DFT results

HSE06 hybrid DFT predicts that zinc cyanamide [#119] has a static k value of 6.6. r2SCAN+rVV10 gives KLi3Se2 [C2/m] a static k value of 10.4.